Computed values

## PdIn2Te4 [I4/m]
r²SCAN results
total magnetic moment per atom: 0.00 μB/atom

## Mn24 Na5 O48 [P4/m]
r2SCAN+U results
remark: the magnetic order is undecided
total magnetic moment per atom: 1.00 μB/atom